We ran WC on HfZrSi<sub>2</sub>O<sub>8</sub> (space group Cm) (remark: doubtful: it includes the strain energy of another functional's geometry) and found that its enthalpy of formation is -3.0 eV/atom.

We ran RPBE on a 2D sheet of MnTiO<sub>2</sub>Br<sub>2</sub> (remark: doubtful: it includes the strain energy of another functional's geometry) and found that its enthalpy of formation is -1.7 eV/atom.

When defect chalcopyrite HgGa<sub>2</sub>S<sub>4</sub> is calculated with PBE+D3(BJ), the enthalpy of formation is -0.7 eV/atom.

We ran PBEsol on NbRu<sub>2</sub>Al (space group P4/mmm) (remark: doubtful: it includes the strain energy of another functional's geometry) and found that its enthalpy of formation is -0.6 eV/atom.

We ran PBE on Ga3Al2Sb2As3 (space group Imm2) and found that its enthalpy of formation is -0.3 eV/atom.

When PbHgS2 (space group P3m1) is calculated with PBE, the enthalpy of formation is -0.2 eV/atom.

We ran PBE on NiAg<sub>3</sub> (space group Cmmm) and found that its enthalpy of formation is 0.2 eV/atom.

When NbWSe<sub>2</sub>Te<sub>2</sub> (space group P3m1) is calculated with PBE+D3(BJ), the enthalpy of formation is -0.5 eV/atom.

We ran PBE on CdCoTe<sub>2</sub> (space group P-4m2) and found that its enthalpy of formation is -0.1 eV/atom.

When Pt<sub>3</sub>Ni<sub>5</sub>Si<sub>8</sub> (space group Cm) is calculated with r²SCAN (remark: doubtful: it includes the strain energy of another functional's geometry), the enthalpy of formation is -0.5 eV/atom.

When AuCuSn2 (space group P-6m2) is calculated with PET-OMat-S (machine-learned potential), the enthalpy of formation is -0.1 eV/atom.

When In<sub>3</sub>GaAl<sub>2</sub>Sb<sub>6</sub> (space group P3m1) is calculated with SCAN (remark: doubtful: it includes the strain energy of another functional's geometry), the enthalpy of formation is -0.2 eV/atom.

When In<sub>3</sub>BP<sub>2</sub>As<sub>2</sub> (space group Pmm2) is calculated with PBEsol, the enthalpy of formation is 0.0 eV/atom.

When InGaPAs (space group R3m) is calculated with r²SCAN, the enthalpy of formation is -0.4 eV/atom.

When NbBGe<sub>2</sub> (space group R3m) is calculated with PBEsol, the enthalpy of formation is 0.1 eV/atom.

When Al6P4AsSb (space group Cm) is calculated with PBE+D4 (remark: doubtful: it includes the strain energy of another functional's geometry), the enthalpy of formation is -0.4 eV/atom.

When TbCo₂Sn₂ (space group P4/nmm, #129) is calculated with PBE, the enthalpy of formation is -0.3 eV/atom.

We ran rVV10 on Al6N5As (space group R32) and found that its enthalpy of formation is -0.8 eV/atom.

We ran PBE on FeCoC<sub>2</sub> (space group Pmc2<sub>1</sub>) and found that its enthalpy of formation is 0.5 eV/atom.

When BiRuO<sub>3</sub> (space group R3c) is calculated with PBE (remark: doubtful: it includes the strain energy of another functional's geometry), the enthalpy of formation is -0.8 eV/atom.

In experiments on TiFeO3 (R-3), the formation enthalpy is -1231.3 kJ/mol, or -2.5523 eV/atom (ilmenite, 298 K). When ilmenite TiFeO<sub>3</sub> (space group R-3) is calculated with PBE, the enthalpy of formation is -2.2 eV/atom.

We ran PBEsol on Ti<sub>2</sub>PtAl<sub>5</sub> (space group P2) and found that its enthalpy of formation is -0.4 eV/atom.

We ran PBE on YLaSi2O7 (space group C2) and found that its enthalpy of formation is -3.2 eV/atom.

When Ni<sub>3</sub>Pd (space group R-3m) is calculated with PBEsol, the enthalpy of formation is 0.1 eV/atom.